{"compound": "InMe3 adsorbed on α-quartz SiO2(0001) with 9.7 geminal silanols per nm²", "system": "coverage 0.70 per nm², intact", "method": "RPA+rSE@PBEsol//r²SCAN+rVV10", "remark": "not checked against measurements", "adsorption energy (negative if bound) [eV]": -0.67}
{"compound": "acetylacetone (enol) adsorbed on amorphous Al2O3 with 7.2 F per nm²", "system": "molecular adsorbate, areal density 0.90 nm⁻²", "method": "RPBE-D3//r²SCAN+rVV10", "remark": "not checked against measurements; one small patch, and a learned potential made the glass; the surface is metastable, as it has a lower form", "adsorption energy (negative if bound) [eV]": -1.68}